Calculated properties

- Ir2WMoZr2Hf2 [P-4m2]: RPA@r2SCAN mixing enthalpy with respect to F-43m HfZrMoIr and F-43m HfZrWIr -3.947 meV atom⁻¹